DFT results

HSE06 gives MgBeSi$_{2}$P$_{4}$ (I$\bar{4}$, #82) a total magnetic moment per atom of 0.0 μB/atom.